PbBa4O5 (I4/mmm, no. 139) | GGA-PBEsol | calculated lowest direct bandgap 1.183 eV
HgCd2MgTe4 (Pm, no. 6) | PET-OMat-S (machine-learned potential) (remark: without LO-TO splitting) | maximum zone-center phonon frequency (no LO-TO splitting) 237 cm^-1
Al2InScN4 (Pm, no. 6) | PET-OMat-S (machine-learned potential) | atomic volume 12.7 Å³ per atom
BaSrTiSnO6 (F-43m) | HSE06+D3(BJ)-ATM | calculated lowest direct bandgap 5.016 eV